Calculations on the reaction Hf* + 4 F* + Hhfac(g) → Hf vacancy + HfF3(hfac)(g) + HF(g) at a top Hf atom (originally bonded to 5 F and 1 O) on amorphous HfO2 surface with an F coverage of 6.7 nm⁻² (1.19 nm² cell) with RPBE//r2SCAN+rVV10 (remark: r2SCAN+rVV10 missed its lab check on which materials etch; one patch of a glass that a learned potential made; the surface is metastable, as it has a lower form) yield an overall reaction energy per atom removed of 1.72 eV. Calculations on a pseudomorphic Pb film on the bare TaC(100) surface with r2SCAN+rVV10 (remark: this method missed its lab check on wetting) yield an energy per atom to add monolayer 1 from the unstrained bulk metal (negative if it wets) of -0.03 eV, an energy per atom to add monolayer 2 from the unstrained bulk metal of 0.09 eV, an energy per atom to add monolayer 3 from the unstrained bulk metal of 0.11 eV, a change in surface energy from the first monolayer, against the bulk metal of -0.05 J/m² and a binding energy per atom of the first monolayer against free atoms (positive if bound) of 3.13 eV. With rev-vdW-DF2, we obtain for one Cu atom on free-standing monolayer 1H-NbS2 with two S vacancies, one in each face and as close as they can be (where it lands) (remark: the same calculation in r2SCAN+rVV10 missed its lab check) a distance from the sheet's mid-plane of 1.60 Å. Calculations on the gas-phase dissociation HNEtMe⁺ → C2H5⁺ + NHMe (parent molecule: ethylmethylamine) with ωB97M-V//ωB97X-D3(BJ) (remark: not checked against measurements) yield a dissociation energy at 0 K of 3.38 eV. With transition-state theory on r2SCAN+rVV10 (no better than guessing on published processes), we obtain for the initial uptake of tetrakis(tert-butoxo)hafnium after the inhibitor acetylacetone (enol) (100 Pa; a layer with a one-molecule gap in each cell wherever it stays) on clean Ru(0001) vs. amorphous HfO2 with 6.7 OH/nm² (precursor at 10 Pa) (remark: this method missed its lab check on sticking probabilities; first steps on ideal surfaces, not a film's selectivity; one patch of a glass that a learned potential made; this approach missed its lab check on selectivity; uptake on HfO2 is rough; uptake on Ru(0001) may be too high) a log10 of the uptake rate on Ru(0001) over that on HfO2 (250 °C) of 18.8 and a log10 of the uptake rate on Ru(0001) over that on HfO2 (350 °C) of 16.2. Calculations on Nb in place of one Mo atom in the top plane of the Mo(110) surface with BEEF-vdW on rescaled rev-vdW-DF2 geometries (remark: the same calculation in rev-vdW-DF2 missed its lab check on pure metals) yield a substitution energy (Nb taken from solid Nb, Mo returned to solid Mo) of -0.50 eV and a segregation energy (from the like site 4.4 Å deep, negative if this site is favored) of -0.11 eV. With BEEF-vdW on rev-vdW-DF2 geometries, we obtain for an ordered monolayer of the sulfonic acid C12H26O3S (R-SO3H → RSO3* + H*, R = dodecyl, H* on a surface anion) on bare α-Al2O3(0001) (2.56 molecules per nm², 1 per cell) (remark: not checked against measurements) a reaction energy per molecule (from the uncoated surface and the gas, negative if favourable) of -3.47 eV. With RPBE//rev-vdW-DF2, we obtain for the decomposition of chemisorbed or physisorbed HCN to surface-bound CN and H on Co/Si-terminated CoSi(100) an activation barrier from the adsorbed reactant of 0.65 eV and an energy of the transition state relative to the gas-phase reactant of -0.02 eV. Calculations on InTaS2 [P63/mmc] (r2SCAN structure) with HSE06 (remark: without dispersion, so weakly bound layers or chains may lie too far apart) yield a ballistic conductance per area (across the (0001) plane) of 0.210 ×10¹⁵ S/m², a ballistic conductance per area (across the (10-10) plane) of 0.373 ×10¹⁵ S/m², a ballistic conductance per area (across the (11-20) plane) of 0.367 ×10¹⁵ S/m² and a ballistic conductance per area (across the (10-11) plane) of 0.377 ×10¹⁵ S/m². With r2SCAN+rVV10, we obtain for a C atom (in C12H30HfN3; bonded to 3 H and C; one of 6 alike) of the adsorbed product of the step O-H* + Hf(NEt2)4 → O-Hf(NEt2)3* + HNEt2 on α-cristobalite SiO2(101) with 4.9 single silanols per nm² (coverage 0.61 per nm²) (remark: the product may have lower forms) a bond length C-H of 1.09 Å, a bond length C-C of 1.52 Å and a height above the adsorbate-free surface's top heavy atom of 1.5 Å. With HSE06 on r2SCAN geometries, we obtain for bulk SnO2 (P42/mnm) in which Br substitutes for 3.12 mol% of the O (dopant density 1.7×10²¹ cm⁻³) (periodic array of neutral dopants, at the undoped r2SCAN lattice, site symmetry m, no spin-orbit coupling) (remark: not checked against measurements; another form is close in energy, and other methods may prefer it) a Fermi level above the conduction band edge (undoped host with as many electrons in rigid bands) of 1.620 eV and a density of states at the Fermi level (undoped host with as many electrons in rigid bands) of 2.1e+21 per eV per cm³. Calculations on Al(CH3CH(CH2)CH3)2(Me-amd) adsorbed on Al-terminated θ-CuAl2(001) (Me-amd: N,N'-dimethylacetamidinate) with rev-vdW-DF2 (remark: this method missed its lab check) yield an adsorption energy (negative if bound) of -1.92 eV and a formation energy (against Al(s), CH4(g), NH3(g) and H2(g)) of 6.52 eV. Calculations on the gas-phase dissociative electron attachment e⁻ + Al(allyl) → Al⁻ + allyl with PBE0-D3(BJ)//ωB97X-D3(BJ) (remark: not checked against measurements) yield a thermochemical threshold energy at 0 K of 2.12 eV. With r2SCAN+rVV10, we obtain for isolated Cl adatom on an unsupported InSe monolayer (remark: the same atoms are lower as another defect; such values missed their lab check) a transition level above valence band (0/-1) of 1.32 eV, a transition level below conduction band (0/-1) of 0.75 eV and a transition level relative to the vacuum level (0/-1) of -4.95 eV. With rev-vdW-DF2, we obtain for the H2O* → OH* + H* step on the Al-terminated γ-TiAl(110) slab a O-H distance in the transition state (breaking bond) of 1.29 Å, a magnitude of the transition state's imaginary frequency (rigid slab) of 1247 cm-1, a net Bader charge on the adsorbate in the transition state of -0.76 e and a zero-point correction to the forward barrier of -0.18 eV. Calculations on dissociative ionization of gaseous GaH2F into GaHF + H⁺ + 2 e⁻ by electron impact with r2SCAN-D4//ωB97X-D3(BJ) (remark: not checked against measurements) yield a thermochemical threshold energy at 0 K of 16.81 eV.